Simulation summary

compound  symmetry  functional  closest Mg–Cl contact distance [Å]  closest Hg–Cl contact distance [Å]  closest Tl–Cl contact distance [Å]
Tl2MgHgCl6  P21/c  r²SCAN+rVV10  2.49  2.63  3.19